Calculated properties

NiRhAl₄ (Cmmm) by PBEsol -> DOS near EF (about ±0.2 eV) 0.261 states/eV per atom
Ba₂InP₂ (Cmc2₁) by r2SCAN+rVV10 (remark: doubtful) -> DOS near EF (about ±0.2 eV) 0.280 states/eV per atom
Ir₂C (Pnnm) by HSE06 -> DOS near EF (about ±0.2 eV) 0.373 states/eV per atom
Ti₃Ru₂Pt (P4/mmm) by r2SCAN -> DOS near EF (about ±0.2 eV) 0.850 states/eV per atom